hybrid DFT (HSE06) predicts that rh-indium sesquioxide (remark: doubtful) has a hole mass (harmonic mean over directions) of 1.437 m_e.
r2SCAN+D3(BJ) predicts that triclinic C7H7N5O2S [P-1, no. 2] (at p = 1.5 GPa) has a longest distance from H to its first shell of neighbours of 1.082 Å and a change in volume of -8.339 %.
rVV10 gives WMo7 [Fm-3m] a formation energy of 0.43 eV/atom.
DFT-LDA gives hexagonal GaCu3CdMg [P6_3mc, no. 186] a density of states within about 0.4 eV of the Fermi level of 0.202 states/eV per atom.
DFT (r2SCAN) predicts that orthorhombic Co2CrB4 [Immm, no. 71] has a bulk modulus of 317 GPa.
PBEsol+DMFT gives SrNiBr6 [R-3] a largest lasting moment of a d shell in the paramagnet of 0.000 μB and a largest instantaneous moment of a d shell of 1.102 μB.
PET-OMat-S (machine-learned potential) predicts that CsRbMgH4 [Cmcm] has a lowest optical phonon at the zone centre (negative if imaginary) of 60.96 cm⁻¹.
r2SCAN-L gives hexagonal Pt2Ge3 [P6_3/mmc, no. 194] (fixed Pt2Si3 cell) a density of states within about 0.2 eV of the Fermi level of 0.324 states/eV per atom.
DFT (PBEsol) predicts that orthorhombic Y2LaO4 [Cmcm, no. 63] ((001) in-plane biaxial strain of -1.5%) has an energy relative to the unstrained cell of 5.781 meV/atom and a mean in-plane stress, positive in tension of -4.252 GPa.
DFT (r2SCAN) predicts that monoclinic Ca5BaO6 [C2/m, no. 12] (+3% (001) biaxial strain, out-of-plane dimension fixed) (remark: doubtful) has a mean electron effective mass of 0.58 m_e.
DFT (PBEsol) gives orthorhombic Hg4BeSe3S2 [Imm2, no. 44] a volume of 24.8 Å³/atom.
DFT (PBEsol) predicts that orthorhombic CoFePd2 [Imm2, no. 44] has a density of 10.43 g/cm³, a mean distance to the nearest neighbour of 2.442 Å, a lattice constant a of 2.787 Å, a lattice constant b of 4.328 Å, a lattice constant c of 8.651 Å and a mean distance from the Pd site to its 8 nearest neighbours of 2.643 Å.
DFT-LDA predicts that CuNCO [Cm] (remark: doubtful: it includes the strain energy of another functional's geometry) has a formation energy of -0.37 eV/atom.
vdW-DF-cx gives tetragonal RhIrBa2As2F2 [P-4m2, no. 115] a density of states within about 0.2 eV of the Fermi level of 0.530 states/eV per atom.
DFT (PBEsol) predicts that rhombohedral PbCdMg3O6 [R3m, no. 160] has a calculated band gap of 0.00 eV.
RPA@r2SCAN gives tetragonal PbCdTe2 [P4/mmm, no. 123] (remark: doubtful: it includes the strain energy of another functional's geometry) a formation energy of -0.36 eV/atom.
WC predicts that monoclinic Co6FeHf2 [C2/m, no. 12] has a density of states within about 0.2 eV of the Fermi level of 1.310 states/eV per atom, a spin polarisation near the Fermi level of -50.68 % and a largest spin moment on one atom of 2.019 μB.
PET-OMAD-S+D3(BJ) (machine-learned potential) predicts that rhombohedral Sc3La5Sb8 [R-3m, no. 166] has a formation energy of -1.02 eV/atom.
v2-sregTM predicts that L10 PtNi has a net magnetic moment of 0.56 μB/atom. Measurements on PtNi (disordered, Fm-3m) find a saturation moment per atom of 0.25 μB (disordered, vibrating sample magnetometer).
DFT (PBEsol) gives tetragonal NaCs2SbO4 [I-4, no. 82] (at p = 1 GPa) a volume of 20.8 Å³/atom.
HISS gives monoclinic NiPdGe2 [P2_1/m, no. 11] a calculated band gap of 0.00 eV.
DFT-LDA gives PbHOBr [P63mc] a hole mass (harmonic mean over directions) of 1.724 m_e.
DFT-LDA gives monoclinic Bi3Tl3Te5Se [Cm, no. 8] a calculated smallest direct gap of 0.470 eV.
MS2 predicts that Cd2Bi2O7 [C2/m] has an onset of strong absorption (10 per μm) of 1.569 eV, a reflectance at 589 nm of 26.36 %, a refractive index at 589 nm of 2.560, an extinction coefficient at 589 nm of 1.110, a refractive index at 193 nm of 1.824 and an extinction coefficient at 193 nm of 0.826.